DFT results

We ran r2SCAN on amorphous Si28Ge22Se50 (remark: a learned potential made the glass) and found that its dielectric constant κ (static) is 9.74.
We ran r2SCAN on Te₅₀Se₂₇Ge₁₈Sb₅ glass (remark: a learned potential made the glass) and found that its dielectric constant κ (static) is 20.3.
When ZrO₂-doped SiO₂ glass (7 mol% ZrO₂) is calculated with r2SCAN (remark: a learned potential made the glass), the dielectric constant κ (static) is 4.26.
We ran r2SCAN on La₂O₃-Al₂O₃ glass (45 mol% Al₂O₃, balance La₂O₃) (remark: a learned potential made the glass) and found that its dielectric constant κ (static) is 17.5.
When BaO-Al₂O₃-HfO₂ glass (molar ratio 46.2:18.3:35.5) is calculated with r2SCAN+rVV10 (remark: a learned potential made the glass), the gravimetric density is 5.805 g cm⁻³, the modulus of elasticity in tension is 76.3 GPa, the average coordination number of the cations is 5.73, the mean bond distance is 2.342 Å and the formation energy relative to the pure elements is -3.39 eV atom⁻¹.
We ran r2SCAN on SiO₂-MgO-Y₂O₃ glass (molar ratio 57:35.5:7.5) (remark: a learned potential made the glass) and found that its energy of formation (E_form) is -3.05 eV atom⁻¹.
We ran r2SCAN on glassy Zr₇₇Al₁₆Fe₇ (remark: a learned potential made the glass) and found that its gravimetric density is 6.123 g cm⁻³, its mean number of nearest neighbours is 12.3, its mean bond distance is 3.112 Å and its formation energy relative to the pure elements is -0.0519 eV atom⁻¹.
We ran r2SCAN+rVV10 on amorphous In88Al6Si6 oxide (remark: a learned potential made the glass) and found that its gravimetric density is 6.447 g cm⁻³, its modulus of elasticity in tension is 102 GPa, its average coordination number of the cations is 5.45, its mean bond distance is 2.121 Å and its formation energy relative to the pure elements is -1.94 eV atom⁻¹.
We ran r2SCAN+rVV10 on amorphous Al60Hf28Sr12 oxide (remark: a learned potential made the glass) and found that its gravimetric density is 5.410 g cm⁻³, its modulus of elasticity in tension is 131 GPa, its average coordination number of the cations is 5.37, its mean bond distance is 2.035 Å and its formation energy relative to the pure elements is -3.40 eV atom⁻¹.
When amorphous Al63Si37 oxide is calculated with r2SCAN+rVV10 (remark: a learned potential made the glass), the gravimetric density is 2.808 g cm⁻³, the modulus of elasticity in tension is 107 GPa, the average coordination number of the cations is 4.28, the mean bond distance is 1.740 Å and the formation energy relative to the pure elements is -3.09 eV atom⁻¹.
When amorphous Si82B18 oxynitride with 25% N is calculated with r2SCAN+rVV10 (remark: a learned potential made the glass), the gravimetric density is 2.433 g cm⁻³, the modulus of elasticity in tension is 101 GPa, the average coordination number of the cations is 3.80, the mean bond distance is 1.625 Å and the formation energy relative to the pure elements is -2.34 eV atom⁻¹.
When amorphous Ge32As18Te28Se22 is calculated with r2SCAN with HSE06's shift (remark: a learned potential made the glass; this method failed a lab check: Tauc gap, between like materials), the calculated optical gap E_opt from Tauc extrapolation is 0.694 eV.